Simulation summary

## Ba2P2Se6 (space group P21/c), self-trapped electron
r²SCAN+rVV10 results
energy gain of the trapped state over the delocalized state: 0.25 eV
level depth from the CBM (E_CBM − E): 1.11 eV
strain energy of the distorted lattice: 0.86 eV

## ordered Sr2.5Ca0.5AlO4F (space group Fmm2, orthorhombic), small hole polaron
r2SCAN results
energy gain of the trapped state over the delocalized state: 0.77 eV
level position above the VBM: 2.23 eV
strain energy of the distorted lattice: 1.46 eV

## ordered MgSnAs1.5P0.5 (space group C2, monoclinic), excess electron self-trapped as a small polaron
r²SCAN+rVV10 results
remark: no self-trapped carrier was found
energy gain of the trapped state over the delocalized state: 0.00 eV

## Bi7Ta3O18 (space group P1), self-trapped hole
r2SCAN results
energy gain of the trapped state over the delocalized state: 0.54 eV
level position above the VBM: 1.33 eV
strain energy of the distorted lattice: 0.79 eV